DFT results

Al-site Y paired with Al-site Zr in wurtzite aluminium nitride in P63mc (charge -1, spin 1, about Cs symmetry) was studied in HSE (remark: sensitive to the k-mesh), where its net spin on all the Al atoms equals 0.30 electrons, its net spin on all the N atoms equals 0.45 electrons, its net spin on all the Y atoms equals 0.34 electrons and its net spin on all the Zr atoms equals 0.91 electrons.

Hf on Al's site next to N on O's site in α-Al2O3 in R-3c (charge -1, spin 1/2, about C1 symmetry) was studied in PBEsol on HSE06 geometries, where its net spin on all the Al atoms equals 0.12 electrons, its net spin on all the Hf atoms equals 0.51 electrons, its net spin on all the N atoms equals 0.00 electrons and its net spin on all the O atoms equals 0.38 electrons.